Computed values

Crystal  Symmetry  Case  Method  Remark  Result
wurtzite ZnO  P63mc  N on O's site, charge 0, spin 1/2, about Cs symmetry, nucleus: O with 4 Zn at 1.97 to 1.99 Å, 3.21 Å from the atom with the most spin, mean of 4 alike  PBEsol on HSE06 geometries  its structure isn't quite that of the measured centre  isotropic hyperfine parameter a for ¹⁷O -2.32 MHz; anisotropic ¹⁷O hyperfine coupling constant b (A∥ = a + 2b) -4.11 MHz; ¹⁷O quadrupolar coupling constant C_Q 0.27 MHz; atomic spin population (Voronoi partitioning) 0.023 electrons
theta-Al2O3  -  Vac_Al-Vac_O, charge -2, spin 1/2, on the Al site with 4 O at a mean 1.77 Å and the O site with 3 Al at a mean 1.83 Å, about Cs symmetry, nucleus: O with 3 Al at 1.77 to 1.89 Å, 1.86 Å from the atom with the most spin, mean of 2 alike  HSE06  -  isotropic hyperfine parameter a for ¹⁷O -18.1 MHz; anisotropic ¹⁷O hyperfine coupling constant b (A∥ = a + 2b) -2.16 MHz; ¹⁷O quadrupolar coupling constant C_Q 3.33 MHz; EFG asymmetry (V_xx − V_yy)/V_zz 0.17; atomic spin population (Voronoi partitioning) 0.018 electrons; integrated s spin density inside the atomic PAW sphere 0.002 electrons
rutile GeO2  -  Vac_Ge center, charge -2, spin 1, about Ci symmetry, nucleus: O with 2 Ge at 1.77 to 1.78 Å, 2.77 Å from the atom with the most spin, mean of 2 alike  DD-PBE0 on HSE06 geometries  -  isotropic hyperfine parameter a for ¹⁷O -3.59 MHz; anisotropic ¹⁷O hyperfine coupling constant b (A∥ = a + 2b) -1.64 MHz; atomic spin population (Voronoi partitioning) 0.018 electrons
alpha-quartz SiO2  -  Al_Si-Cu_i, charge -1, spin 1/2, about C2 symmetry, nucleus: O with 2 Si at 1.61 to 1.62 Å, 3.36 Å from the atom with the most spin, mean of 2 alike  DD-PBE0 on HSE06 geometries  this charge is never the stable one  isotropic hyperfine parameter a for ¹⁷O -5.30 MHz; anisotropic ¹⁷O hyperfine coupling constant b (A∥ = a + 2b) -0.69 MHz; ¹⁷O quadrupolar coupling constant C_Q -5.62 MHz; atomic spin population (Voronoi partitioning) 0.009 electrons
β-Ga2O3  C2/m, No. 12  Vac_Ga center, charge -1, spin 1, on the Ga site with 4 O at a mean 1.84 Å, about C2h symmetry, nucleus: O with 4 Ga at 1.88 to 2.10 Å, 2.74 Å from the atom with the most spin, mean of 4 alike  PBEsol on HSE06 geometries  -  isotropic hyperfine parameter a for ¹⁷O -1.07 MHz; anisotropic ¹⁷O hyperfine coupling constant b (A∥ = a + 2b) -3.63 MHz; ¹⁷O quadrupolar coupling constant C_Q -2.14 MHz; atomic spin population (Voronoi partitioning) 0.042 electrons
monoclinic ZrHfO4  Pc, No. 7  O_i-O_i, polar orthorhombic phase, Hf and Zr in alternate (001) planes, charge -1, spin 1/2, about C1 symmetry, nucleus: O with 1 O at 1.43 Å, 2 Zr at 2.09 to 2.14 Å and 1 Hf at 2.69 Å, part of the defect, 3.09 Å from the atom with the most spin  r2SCAN on HSE06 geometries  this charge is never the stable one; in a test radical the isotropic part was over 25% off the all-electron value  isotropic hyperfine parameter a for ¹⁷O 0.01 MHz; anisotropic ¹⁷O hyperfine coupling constant b (A∥ = a + 2b) -0.39 MHz
monoclinic ZnGaInO4  P2/m, No. 10  Vac_Ga-Vac_O, Ga and Zn ordered in rows, charge 0, spin 1/2, on the O site with 2 Ga and 2 Zn at a mean 1.99 Å, about C1 symmetry, nucleus: O with 3 In at 2.10 to 2.11 Å, 3.1 Å from the atom with the most spin  PBEsol on HSE06 geometries  -  isotropic hyperfine parameter a for ¹⁷O -5.47 MHz; anisotropic ¹⁷O hyperfine coupling constant b (A∥ = a + 2b) -9.65 MHz; ¹⁷O quadrupolar coupling constant C_Q 2.32 MHz; atomic spin population (Voronoi partitioning) 0.064 electrons
anatase (TiO2)  -  Cu_Ti center, charge +1, spin 2, about Cs symmetry, nucleus: O with 1 Cu at 1.97 Å and 2 Ti at 2.09 to 2.28 Å, 1.97 Å from the atom with the most spin  HSE06  a lower, rearranged state exists  isotropic hyperfine parameter a for ¹⁷O -25.2 MHz; anisotropic ¹⁷O hyperfine coupling constant b (A∥ = a + 2b) -30.9 MHz; ¹⁷O quadrupolar coupling constant C_Q -13.8 MHz; EFG asymmetry (V_xx − V_yy)/V_zz 0.47; atomic spin population (Voronoi partitioning) 1.006 electrons; integrated s spin density inside the atomic PAW sphere 0.019 electrons
cubic MgO  Fm-3m, No. 225  Vac_Mg-Vac_Mg, charge -2, spin 1, about D2h symmetry, nucleus: O with 6 Mg at 2.09 to 2.16 Å, 2.68 Å from the atom with the most spin, mean of 2 alike  PBEsol on HSE06 geometries  -  isotropic hyperfine parameter a for ¹⁷O -5.95 MHz; anisotropic ¹⁷O hyperfine coupling constant b (A∥ = a + 2b) -10.1 MHz; ¹⁷O quadrupolar coupling constant C_Q -2.12 MHz; atomic spin population (Voronoi partitioning) 0.128 electrons
monoclinic ZrO2  -  Fe_Zr center, charge 0, spin 2, about C1 symmetry, nucleus: O with 1 Fe at 1.88 Å and 2 Zr at 2.10 Å, 1.88 Å from the atom with the most spin  r2SCAN on HSE06 geometries  the ground state is unsure; in a test radical the isotropic part was over 25% off the all-electron value  isotropic hyperfine parameter a for ¹⁷O -5.36 MHz; anisotropic ¹⁷O hyperfine coupling constant b (A∥ = a + 2b) 2.56 MHz
m-HfO2  -  Fe_Hf center, charge +2, spin 3, about C1 symmetry, nucleus: O with 1 Fe at 1.95 Å and 3 Hf at 2.24 to 2.64 Å, 1.95 Å from the atom with the most spin  DD-PBE0 on HSE06 geometries  a lower, rearranged state exists  isotropic hyperfine parameter a for ¹⁷O -6.57 MHz; anisotropic ¹⁷O hyperfine coupling constant b (A∥ = a + 2b) -3.24 MHz; ¹⁷O quadrupolar coupling constant C_Q -3.36 MHz; atomic spin population (Voronoi partitioning) 0.147 electrons
bixbyite In2O3  -  Si_In-O_i, charge 0, spin 1/2, on the In site with 6 O at a mean 2.19 Å, about C1 symmetry, nucleus: O with 1 Si at 1.62 Å and 1 In at 2.47 Å, part of the defect, 2.09 Å from the atom with the most spin  r2SCAN on HSE06 geometries  this charge is never the stable one; in a test radical the isotropic part was over 25% off the all-electron value  isotropic hyperfine parameter a for ¹⁷O -140 MHz; anisotropic ¹⁷O hyperfine coupling constant b (A∥ = a + 2b) -48.3 MHz
sinoite (Si2N2O)  -  Vac_N center, charge +2, spin 1/2, about C1 symmetry, nucleus: O with 2 Si at 1.59 to 1.65 Å, 1.59 Å from the atom with the most spin  DD-PBE0 on HSE06 geometries  this charge is never the stable one  isotropic hyperfine parameter a for ¹⁷O -28.4 MHz; anisotropic ¹⁷O hyperfine coupling constant b (A∥ = a + 2b) -7.25 MHz; ¹⁷O quadrupolar coupling constant C_Q -5.64 MHz; atomic spin population (Voronoi partitioning) 0.045 electrons